{"compound": "adsorbate-free β-Si₃N₄(0001)", "system": "C atom (bonded to H and 2 C; C-C 1.36 to 1.42 Å; one of 2 alike) of intact adsorbed HfCp(NMe2)3, coverage 0.67 per nm²", "method": "HSE06 ΔSCF on r²SCAN+rVV10 geometries", "remark": "not checked against measurements; the surface is metastable, as it has a lower form; partly dissociated, with a bond stretched by over 18%; at best metastable, as a reacted form is lower", "C 1s BE shift from gas-phase CpHf(NMe2)3 (reference atom: C bonded to H, 2 C and Hf) [eV]": -0.06}
{"compound": "clean (110) surface of copper", "system": "C atom (in CO; bonded to O, and to Cu of the surface) of the adsorbed product of the step CoCp(CO)2 → Co(C5H5)(CO)* + CO*, coverage 0.93 per nm²", "method": "r²SCAN ΔSCF on r²SCAN+rVV10 geometries", "remark": "not checked against measurements; the product may have lower forms", "C 1s CLS (ref. C bonded to O and Co in gaseous Co(C5H5)(CO)2, work function of the adsorbate-free surface added) [eV]": -2.21, "initial-state part of the C 1s shift (relative to C bonded to O and Co in gaseous CoCp(CO)2, after adding the adsorbate-free surface's work function) [eV]": 1.04, "final-state (screening) part of the C 1s shift (relative to C bonded to O and Co in gaseous CoCp(CO)2, after adding the adsorbate-free surface's work function) [eV]": -3.25}
{"compound": "bare m-HfO₂(-111) surface", "system": "C atom (bonded to 2 H and 2 C; one of 2 alike) of intact adsorbed BuSH, coverage 0.76 per nm²", "method": "r²SCAN ΔSCF on r²SCAN+rVV10 geometries", "remark": "not checked against measurements", "core-level C 1s binding-energy shift (relative to C bonded to 2 H and 2 C in gaseous BuSH, the lower in binding energy of 2 such) [eV]": -0.73, "initial-state part of the C 1s shift (relative to C bonded to 2 H and 2 C in gaseous BuSH, the lower in binding energy of 2 such) [eV]": 0.26, "final-state (screening) part of the C 1s shift (relative to C bonded to 2 H and 2 C in gaseous BuSH, the lower in binding energy of 2 such) [eV]": -0.99}
{"compound": "Mo(110) slab with a p(2×1) array of O adatoms in threefold-coordinated hollows (½ monolayer)", "system": "C atom (in C4H10O3P; bonded to 2 H and 2 C; one of 2 alike) of reacted BuPO3H2 (split into C4H10O3P (on Mo) and H (on O)), coverage 0.55 per nm²", "method": "PBEsol ΔSCF on r²SCAN+rVV10 geometries", "remark": "not checked against measurements; other products may be lower", "core-level C 1s binding-energy shift (relative to C bonded to 2 H and 2 C in gaseous BuPO3H2, a mean over 2 such atoms, after adding the adsorbate-free surface's work function) [eV]": -0.54}
{"compound": "low-cristobalite SiO₂ (101) facet terminated by single silanols at 4.9/nm²", "system": "C atom (in C6H16NSi; bonded to 3 H and Si; one of 2 alike) of the adsorbed product of the step O-H* + SiMe3(NEt2) → O-SiMe2(NEt2)* + CH4, coverage 0.61 per nm²", "method": "PBEsol ΔSCF on r²SCAN+rVV10 geometries", "remark": "not checked against measurements; the product may have lower forms", "core-level C 1s binding-energy shift (relative to C bonded to 3 H and Si in gaseous SiMe3(NEt2)) [eV]": 0.33}
{"compound": "Ir(111) with a quarter monolayer of O adsorbed at fcc hollows in a (2×2) pattern", "system": "C atom (bonded to 3 H and C; one of 2 alike) of intact adsorbed iPrOH, coverage 0.98 per nm²", "method": "RPBE ΔSCF on r²SCAN+rVV10 geometries", "remark": "not checked against measurements; the hole is probably overscreened in this small cell", "core-level C 1s binding-energy shift (relative to C bonded to 3 H and C in gaseous iPrOH, a mean over 2 such atoms, after adding the adsorbate-free surface's work function) [eV]": -0.18}
{"compound": "SiO2 on 4H-SiC(11-20)", "system": "C atom (bonded to 3 Si at 1.77 to 1.79 Å; 2.2 Å from the defect's centre; 0.7 Å into the 4H-SiC from the interface) at a Si vacancy with added 2 H (charge -2; 2.2 Å into the 4H-SiC from the interface) in a stack", "method": "HSE06 ΔSCF", "remark": "atoms' shifts narrowly missed their lab check; one small model of the interface", "C 1s binding energy shift with respect to the same atom without the defect [eV]": -2.78}
{"compound": "bare monoclinic ZrO2(-111)", "system": "C atom (bonded to 2 O, and to O and Zr of the surface) of intact adsorbed CO2, coverage 0.75 per nm²", "method": "HSE06 ΔSCF on r²SCAN+rVV10 geometries", "remark": "not checked against measurements; less sure, as electrons probably drifted into a level that the hole pulls down", "C 1s core-level shift with respect to C bound to 2 O atoms in gaseous CO₂ [eV]": -3.05}